Simulation summary

MACE-MPA-0 (machine-learned potential) predicts that La2FeAlC (P4/mmm) has a volume of 21 Å3/atom.
Stillinger-Weber (force field) gives ordered Cd$_{0.2}$Zn$_{0.8}$S$_{0.4}$Te$_{0.6}$ (R3m) a volume of 26 Å3/atom.